| Compound | Symmetry | Case | Functional | Remark | E − E(Pm order, 22% unlike pairs) [meV/atom] |
|---|---|---|---|---|---|
| Ge4S2SeTe | Pm | Pm order with 44% unlike pairs | DFT (r2SCAN) | doubtful: it includes the strain energy of another functional's geometry | 14.05 |